formula, symmetry, method, result, measured
TlIn(BO₃)₂, "R3̄, No. 148", r²SCAN+rVV10, electron DOS mass 0.49 m_0; hole DOS mass 5.04 m_0; smallest splitting between the lowest and next conduction bands near the conduction band minimum 3.89 eV; m*e along the lightest axis 0.40 m_0; m*e along the heaviest axis 0.79 m_0; abs(Ec↑ − Ec↓) 0.00 eV, -
silicon carbide (SiC), "Aem2, No. 39", "a calculation of effective masses (r²SCAN on HSE06's structure, without spin-orbit coupling)", electron DOS mass 0.40 m_0; hole DOS mass 1.50 m_0; avg. mh* 1.18 m_0; smallest splitting between the lowest and next conduction bands near the conduction band minimum 0.94 eV; m*e along the lightest axis 0.25 m_0; m*e along the heaviest axis 0.58 m_0, "SiC (alpha, wurtzite, P63mc): electron mass 0.6 m_e (300 K); SiC (α, P63mc): hole mass 1 m_e (weighted average)"
Ba2ZnAs2S6, P21, r2SCAN, electron DOS mass 0.58 m_0; hole DOS mass 5.53 m_0; smallest splitting between the lowest and next conduction bands near the conduction band minimum 0.39 eV; m*e along the lightest axis 0.39 m_0; m*e along the heaviest axis 0.87 m_0; abs(Ec↑ − Ec↓) 0.00 eV, -
NaLi₅MgTe₄, "Cmcm, No. 63", r²SCAN+rVV10, electron DOS mass 0.39 m_0; hole DOS mass 2.29 m_0; smallest splitting between the lowest and next conduction bands near the conduction band minimum 0.26 eV; m*e along the lightest axis 0.32 m_0; m*e along the heaviest axis 0.49 m_0; abs(Ec↑ − Ec↓) 0.00 eV, -
cadmium chloride (CdCl₂), "P3̄m1, No. 164", r²SCAN+rVV10, electron DOS mass 0.38 m_0; hole DOS mass 24.16 m_0; smallest splitting between the lowest and next conduction bands near the conduction band minimum 2.59 eV; m*e along the lightest axis 0.36 m_0; m*e along the heaviest axis 0.44 m_0; abs(Ec↑ − Ec↓) 0.00 eV, -
ZnBe₃Se₄, "Pmn2₁, No. 31", "r²SCAN+rVV10, without spin-orbit coupling, at 300 K", electron DOS mass 0.81 m_0; hole DOS mass 0.92 m_0, -
SiBAsO₆, "C2, No. 5", r²SCAN+rVV10, electron DOS mass 0.71 m_0; hole DOS mass 10.96 m_0; smallest splitting between the lowest and next conduction bands near the conduction band minimum 1.22 eV; m*e along the lightest axis 0.69 m_0; m*e along the heaviest axis 0.77 m_0; abs(Ec↑ − Ec↓) 0.00 eV, -
ZnTi₂O₂(AsO₄)₂, "P2₁/c, No. 14", r²SCAN+rVV10, electron DOS mass 7.32 m_0; hole DOS mass 5.99 m_0; smallest splitting between the lowest and next conduction bands near the conduction band minimum 0.00 eV; m*e along the lightest axis 4.70 m_0; m*e along the heaviest axis 10.81 m_0; abs(Ec↑ − Ec↓) 0.00 eV, -